DFT results

| Formula | Symmetry | System | Method | Remark | Work function [eV] |
|---|---|---|---|---|---|
| ordered GaTe0.5Se0.5 | - | Sb_Te defect in a sheet, +0.5% in-plane biaxial strain, 11.1% Sb doping | GGA-PBEsol | doubtful | 5.6 |
| monoclinic NbMo2S6 | Cm | ultrathin sheet, layer number N = 1 | DFT-LDA | - | 6.1 |
| L12 MnPt3 | Pm-3m | (111) surface, 15.6 Å film | GGA-PBEsol | - | 5.3 |
| C16 Zr2Ni | I4/mcm | (101) surface, d_slab = 4.0 Å | DFT-LDA | - | 3.8 |
| S-phase MgCuAl2 | - | (001) surface, d_slab = 14.2 Å | GGA-PBE | - | 4.3 |
| InTe | Fm-3m | (001) surface, 12.6 Å film | r²SCAN+SOC | - | 4.4 |
| monoclinic Pd2Ni3 | C2/m | (001) surface, d_slab = 10.9 Å | GGA-PBEsol | - | 4.7 |
| rhombohedral Ti2CN | R-3m | (11-20) surface, d_slab = 6.1 Å | GGA-PBE | - | 3.7 |
| hexagonal MnBi | P63/mmc | (11-20) surface, d_slab = 6.5 Å | GGA-PBE | - | 4.1 |
| tetragonal CoAgAl2 | P4/mmm | (110) surface, d_slab = 8.1 Å | DFT-LDA | - | 4.8 |
| TaMoTeSe3 | - | ultrathin sheet | WC | doubtful | 5.6 |
| TaNb3Ru4 | Cmmm | (010) surface, 18.0 Å film | RPBE | - | 3.8 |